First-principles data

Calculations on FeGaPt2 [#139] (+2% uniaxial deformation along [001]) with PET-OMat-S (machine-learned potential) yield an energy relative to the unstrained cell of 2.882 meV/atom and a uniaxial stress, positive in tension of 3.301 GPa.
Calculations on Al6FeGa2 [#189] (magnetic configuration: parallel) with DFT (LDA) yield a magnetic moment of 0.03 μB per atom.
With DFT-HSE06, we obtain for ordered Sr0.5Ca0.5PtAl3 [#38] a density of states within about 0.2 eV of the Fermi level of 0.348 states/eV per atom.
With DFT-HSE06, we obtain for Ag3C6CsK2 [#12] a mean distance from the Ag site to its 2 nearest neighbours of 2.038 Å.
With PBEsol+DMFT, we obtain for Co2CrGe Heusler alloy ((110) plane strained biaxially by -1.5%) a largest lasting moment of a d shell in the paramagnet of 2.727 μB and a largest instantaneous moment of a d shell of 3.137 μB.
With MS1, we obtain for ordered CuS0.5Te0.5 [#160] (at 4.5 GPa) a density of states within about 0.4 eV of the Fermi level of 0.650 states/eV per atom.
Calculations on AsCl2H5 [#44] with HSE06+D3(BJ) yield a volume of 18.8 Å³ per atom.
Calculations on Co6GaAl5 [Cmmm] with optPBE-vdW yield a density of states within about 0.4 eV of the Fermi level of 0.519 states/eV per atom.
With rVV10, we obtain for Mo4SSe9Ti [#156] a volume of 21.1 Å³ per atom.
With DFT-HSE06, we obtain for Al3BRh6Y2 [#187] a volume of 15.7 Å³ per atom.
With DFT-PBEsol, we obtain for CrTi3C2N2 [P3m1] (on the lattice of CrMo3C2N2) a density of states within about 0.2 eV of the Fermi level of 0.439 states/eV per atom.
Calculations on C26H12F6N2S4 [#2] with PBEsol+D3 (remark: doubtful) yield an electron effective mass of 7.58 electron masses.
With PET-MAD-S 1.6 (machine-learned potential), we obtain for Mg3SnSe2Te2 [R3m] (+1.2% biaxial strain in the (11-20) plane) a volume of 25.4 Å³ per atom.
Calculations on Ru8W [#139] (under +4.5% shear between [001] and [110]) with GFN1-xTB (tight binding) yield an energy relative to the unstrained cell of 16.55 meV/atom and a shear stress of 7.943 GPa.
Calculations on AuCsHgSe2 [#67] with DFT-PBEsol yield a static dielectric constant of 13.9.
Calculations on GeNb2Ti [#63] with AM05 (remark: doubtful: it includes the strain energy of another functional's geometry) yield a formation energy of -0.30 eV per atom.